Calculated properties

compound, space group, system, theory, result
MgAcSiBr, R-3m, -, HSE06+D3(BJ), theoretical smallest direct gap 1.469 eV; hole mass (harmonic mean over directions) 0.652 m_e
MnPt5, Cmmm, +2% biaxial strain in the (010) plane, PET-OMat-S (machine-learned potential), lowest optical phonon at the zone centre (negative if imaginary) 90.66 cm⁻¹
IrSi, "P4/nmm, tetragonal", -, HSEsol+SOC, theoretical band gap 0.00 eV
NaLaTe2, "R-3m, rhombohedral", -, r2SCAN+D3(BJ), static dielectric constant 13.8
AgLaF4, "P4/mmm, tetragonal", -, r2SCAN, electron effective mass 0.57 m_e
Hf3MoSi2, Cmmm, -, PBEsol, formation energy -0.52 eV/atom
LiTlGeF6, "P312, trigonal", -, PET-MAD-S 1.6 (machine-learned potential), lowest optical phonon at the zone centre (negative if imaginary) 48.87 cm⁻¹
PdCuIn2, "P4/mmm, tetragonal", -, PBEsol, density of states within about 0.2 eV of the Fermi level 0.286 states/eV per atom; mean Fermi velocity 9.507 10⁵ m/s; shear modulus (Hill average) 25.59 GPa; Young's modulus (Hill average) 71.46 GPa; elastic constant C11 126.7 GPa; elastic constant C12 105.4 GPa